First-principles data

Crystal  Space group  Case  Functional  Remark  Result
HF adsorbed on Ru/Si-terminated CsCl-type RuSi(110) precovered with 10.3 F per nm²  -  cell cross-section 0.97 nm^2  RPBE//rev-vdW-DF2  the same calculation in rev-vdW-DF2 missed its lab check on clean surfaces; the surface itself rearranges; the layer rearranges into a lower form than its reference; the layer has a lower arrangement that the search missed; the search may have missed a lower arrangement of the layer; may include a further rebuilding of the surface; the layer is metastable; it binds differently on the clean surface  change in adsorbate binding energy from the clean surface (positive = weakened, negative = strengthened) -0.09 eV
antiparallel ZnBr2 bilayer built from CdI2-type layers, AbC AcB stacked  -  bottom-up stacking notation, uppercase anions  DFT (LDA)  not checked against measurements  perpendicular distance between facing atomic planes of neighbouring layers 3.149 Å; electrostatic potential jump from the vacuum below to the vacuum above 7.2 mV; in-plane rigid-layer mode frequency 13.7 1/cm; rigid-layer compressional mode frequency 28.3 1/cm; avg. ESP at upper-layer atoms minus avg. ESP at lower-layer atoms 7.5 mV
monolayer penta-PdSe2 (free-standing) containing Fe_Pd  -  -  DFT-HSE06  such values missed their lab check  (+1/0) CTL above the VBM 0.19 eV; donor ionization energy (+1/0) 2.02 eV; position of the +1/0 defect transition level relative to E_vac -5.78 eV; acceptor ionization energy (0/-1) 2.28 eV; (0/-1) CTL below the CBM -0.07 eV; position of the 0/-1 defect transition level relative to E_vac -3.70 eV
(100)-oriented molybdenum with 1.3 × 10¹⁴ chlorine atoms/cm² added to its bare surface  -  recoil ejection of Cl from the surface, momentum imparted along the outward normal to the topmost atom, Cl, held to the surface by 2 Cl-Mo bonds, 0.79 nm² surface cell at 0 K  r2SCAN molecular dynamics  this method missed its lab check on differences between elements' cohesive energies; the fragment may still share charge with the slab where its flight was stopped; from the kinematics of one elastic head-on hit from behind, so not a sputtering threshold  E_min for He ions to deliver the threshold recoil 13.0 eV; E_min for Ne ions to deliver the threshold recoil 5.13 eV; E_min for Ar ions to deliver the threshold recoil 4.76 eV; E_min for Kr ions to deliver the threshold recoil 5.67 eV; E_min for Xe ions to deliver the threshold recoil 7.08 eV; electron energy Ee required to produce the threshold recoil in a head-on elastic collision 71.6 keV
clean Ta(110)  -  C atom (in CO; bonded to O, and to 4 Ta of the surface) of the adsorbed product of the step W(CO)5* → W(CO)4* + CO* (earlier: W(CO)6 dissociates at its bond to CO), adsorbed at an areal density of 0.81/nm²  r2SCAN+rVV10  the product may have lower forms  bonded C–O distance 1.34 Å; smallest r(C–Ta) to a substrate atom 2.01 Å; longest C–Ta bond length to the surface 2.48 Å; height z (z = 0 at the top heavy atom of the adsorbate-free surface) 1.1 Å
initially clean Si(111)-(2×2) adatom–rest-atom surface after adsorption of 5.2 F atoms per nm²  -  1.53 nm^2 surface supercell  HSE06//r2SCAN+rVV10  a rebuilt layer, which a real surface needn't reach; r2SCAN+rVV10 missed its lab check on level shifts  vacuum level shift relative to the unmodified surface, referenced to the electrostatic potential deep in the slab 0.97 eV
NbN  Fm-3m  under uniaxial strain perpendicular to (111), in-plane lattice parameters fixed  DFT-r2SCAN  in r2SCAN the structure is unstable, or nearly so, even before it's strained  in-plane normal stress σ_[1-10] at σ_max (+ for tension) 29.0 GPa; normal stress along the in-plane direction transverse to [1-10] at the highest stress (tensile positive, compressive negative) 29.0 GPa; smallest niobium–nitrogen separation at maximum stress between atoms that were neighbours at zero strain 2.66 Å; maximum Nb–N bond length at peak stress (bonds as defined in the unstrained crystal) 2.66 Å
HfSiO4  I41/amd  Ti_Hf–B_Si center, charge 0, spin 1/2, about Cs symmetry, nucleus: Ti with 8 O at 1.98 to 2.28 Å, part of the defect, 2.03 Å from the atom with the most spin  DD-PBE0 on HSE06 geometries  transition-metal guests' couplings missed their lab check; a lower, rearranged state exists; the orbital term is left out, and may be large  axial component of the ⁴⁷Ti hyperfine tensor, (A∥ − a_iso)/2 0.21 MHz
near-interface hydrogen interstitial in a-HfO2/ML-WS2  -  site 0.4 Å deep in the WS2 monolayer from interface 2, bound to 1 O (charge +1) or to 1 Hf (charge -1)  HSE06+D3(BJ)  one site in one model; one charge is only metastable; this method missed its lab check  +1/-1 CTL referenced to the VBM of amorphous HfO2 4.07 eV; trap depth below the conduction band of amorphous HfO2, +1/-1 transition 1.49 eV
prereaction complex for the insertion PtCl2(CO)2(g) + GeH2(g) → Pt(GeH2Cl)Cl(CO)2(g)  -  calculated as a singlet  ωB97X-D3(BJ)  -  entropy change from the isolated reactants at 298 K and 1 bar -148.1 J/(mol K); q_Hirshfeld (first reactant fragment) 0.19 e
amorphous In-Ga oxide (In:Ga = 1:5)  -  H atom (neighbours In at 1.78 Å (which has 4 O), In at 1.96 Å (5 O); nearest O at 2.29 and 2.45 Å) at interstitial H (charge -1; as H on metal; nearest metals In at 1.8 Å, In at 2.0 Å, Ga at 2.8 Å, Ga at 2.8 Å and In at 3.2 Å)  HSE06 on r2SCAN geometries  such values missed their lab check, which had only other elements; a learned potential made the glass; usually not the lowest form at this charge; includes a lasting rearrangement of the glass  ²H quadrupolar coupling constant (C_Q) 0.060 MHz; ηQ 0.29
Ti3AlC(001)/m-HfO2(001)/Ti3AlC(001) stack  -  added F atom (bonded to 5 Ti at 2.05 to 2.09 Å; 2.1 Å into the electrode from the electrode's outer plane) at F on C's site (2.1 Å into the electrode from the electrode's outer plane) in a stack  r2SCAN ΔSCF  atoms' shifts narrowly missed their lab check; one small model of the interface; includes a wider rearrangement of the stack; the stack's own moments are left out  Fermi-level-referenced F 1s binding energy (calibrated with one measured line) 687.78 eV
La on a Hf site at the (110) twin boundary of monoclinic HfO2  -  substituting on the most compressed Hf site, charge -1, one solute atom per 1.15 nm²  DFT-r2SCAN  not checked against measurements; no finite-size charge correction  segregation energy relative to a substitutional site in bulk HfO2 (negative = favorable segregation) -0.28 eV
hydroxylated α-cristobalite SiO2(101) (single silanols, 4.9 OH/nm²)  -  Zr atom (in C6H17N3Zr; bonded to 3 N, and to 2 O of the surface) of the adsorbed product of the step O-Zr(NMe2)3* + H → O-Zr(NMe2)2(NMeCH2)* + H2 (earlier: Zr(NMe2)4 binds at O-H and loses NMe2 as HNMe2), adsorbed at an areal density of 0.61/nm²  PBEsol ΔSCF on r2SCAN+rVV10 geometries  not checked against measurements; the product may have lower forms; less sure for a transition metal in a compound  core-level Zr 3d5/2 binding-energy shift relative to Zr bonded to 4 N in gaseous Zr(NMe2)4 0.54 eV
β-phase Si3N4 (0001) surface with areal densities of 6.0 NH2/nm² and 6.0 NH/nm²  -  band of the scissor of NH2 bonded to Si (the lower in wavenumber of 2 such; 2 modes per cell) at the reacting site after the step Ru(chd)(CO)3 → Ru(chd)(CO)2* + CO (chd = 1,3-cyclohexadiene), supercell cross-section 1.5 nm²  rev-vdW-DF2  such values missed their lab check in r2SCAN+rVV10; the product may have lower forms  intensity-weighted centroid of the harmonic frequencies 1480 1/cm
interstitial F in amorphous Ga-Zn oxide (Ga:Zn = 1:5)  -  at a site where it rests at charge -1 as a fluoride ion, with F bonded to Ga at 2.00 Å, Zn at 2.04 Å, Zn at 2.30 Å, Fermi level at the conduction band minimum, against ½F2  DD-PBE0  a learned potential made the glass; not checked against measurements; one site in one model  E_f (q = -1) -4.18 eV
amorphous oxide of In and Zn in the atomic ratio 1:2  -  Zn atom (bonded to 3 O and 1 H; to 4 O without the defect; 1.76 Å from the defect) at an O vacancy with two H 4.3 Å away (charge 0; as two H on metals; the missing O was bonded to 4 In; the metals nearest to the vacant site are In at 2.2 Å, In at 2.7 Å, In at 2.7 Å, In at 2.9 Å and Zn at 3.0 Å)  LAK on r2SCAN geometries  such values missed their lab check; a learned potential made the glass; includes a lasting rearrangement of the glass  ⁶⁷Zn quadrupole coupling C_Q (eQV_zz/h) -23.7 MHz
monoclinic (P21/c) ZrO2 with S on 1.56% of the anion sites  -  variable-cell relaxation to zero stress, Zr32O63S supercell  DFT-HSE06  not checked against measurements  min(apc, bpc, cpc) 5.154 Å; intermediate-length cell edge in the pseudocubic setting 5.239 Å; length of the longest pseudocubic cell edge 5.290 Å
heavily doped GaP (F-43m) with 3.12% substitution of P by Si ([Si] = 7.7×10²⁰ cm⁻³)  -  neutral dopants arranged periodically, fixed undoped r2SCAN cell, without spin-orbit interaction  HSE06 on r2SCAN geometries  not checked against measurements  impurity scattering potential for holes (rms matrix element times cell volume) at q = 0.58 Å⁻¹ and 0.27 eV from the valence band edge 100 eV Å³
diamond-cubic Ge  Fd-3m  Vac_Ge–As_Ge center, lowest-energy structure taken separately for each charge  DD-r2SCAN  the spin is unsure  V_rel (q = -1, EF = VBM) -15.8 Å^3; defect relaxation volume in charge state -1 at EF = E_CBM -23.5 Å^3; dΔE_f/dε for (001) in-plane biaxial strain (positive in tension), q = -1, εF = 0 at the VBM 95 meV/%; rate of change of the formation energy with uniaxial-stress tensile strain along [110], q = -1, Fermi energy at the valence band edge, lowest value over orientations 14 meV/%; strain coefficient of the formation energy (tension positive) for uniaxial loading along [110] with free lateral relaxation, most positive over orientations, charge -1, Fermi level at EV 79 meV/%
reaction ZrBr2* → ZrBr* + Br* on Si-terminated ZrSi2(021) (axes c < a < b)  -  -  r2SCAN+rVV10//rev-vdW-DF2  the same calculation in rev-vdW-DF2 missed its lab check  barrier height from the adsorbed reactant to the transition state 0.84 eV
NbAl3  I4/mmm  Ru diffusing by the vacancy mechanism, from Ru_Al plus V_Al, ground-state pair has Ru moved to the Nb sublattice, rich-limit chemical potentials from the elements or vanishing vacancy formation energy, competing compounds neglected  PBEsol on r2SCAN geometries  the same calculation in r2SCAN missed its lab check; diffusion in real samples may be far faster  Ea for diffusion, equilibrium cv, Nb-rich 2.88 eV; Ea for diffusion, equilibrium cv, Al-rich 3.45 eV
Zr in place of one Si atom 0.4 Å below the Si-terminated TaSi2(10-12) surface  -  -  RPBE on rescaled rev-vdW-DF2 geometries  the same calculation in rev-vdW-DF2 missed its lab check on pure metals  energy to replace one silicon atom with zirconium using the elemental solids as reservoirs 0.55 eV; energy of the impurity at this site relative to the same kind of site 4.2 Å deep (negative means more stable here) -1.23 eV
Ta2N  P-31m  P migration by the interstitial mechanism, at rest P takes a site of N and pushes that atom out, in the slowest direction, along [001]  r2SCAN+rVV10 + harmonic transition-state theory on rescaled r2SCAN geometries and vibrations  not checked against measurements; the lowest interstitial has a host atom off its site, which may take a high barrier to reach; in the undisturbed crystal it would dissolve less, bind to vacancies more strongly and perhaps move faster; one saddle of the network is mostly a move of host atoms, with an assumed prefactor; reaching this path from the most stable site may cost more  log10 diffusivity (m²/s, T = 100 °C) -51.6; log10 diffusivity (m²/s, T = 400 °C) -31.5; log10 diffusivity (m²/s, T = 800 °C) -22.2; diffusion activation energy Q (from the slope of the Arrhenius plot at 400 °C) 3.34 eV; base-10 logarithm of the Arrhenius prefactor for diffusion in m²/s at 400 °C -6.5